Calculated properties

Calculations on heavily Mg-doped InAlP2 (P-4m2) with 6.25% substitution on the Al sublattice (6.8×10²⁰ cm⁻³) (neutral dopants arranged periodically in an ordered alloy, fixed undoped r2SCAN cell, without spin-orbit interaction) with HSE06 on r²SCAN geometries (remark: not checked against measurements) yield a no. of itinerant holes per dopant atom of 1 and a calculated host bandgap before doping of 2.267 eV.

With LAK on r²SCAN geometries, we obtain for GaP (F-43m) with Si on 1.56% of the P sites (3.9×10²⁰ cm⁻³) (periodic array of neutral dopants, at the undoped r2SCAN lattice, no spin-orbit coupling) (remark: not checked against measurements) a no. of itinerant holes per dopant atom of 1.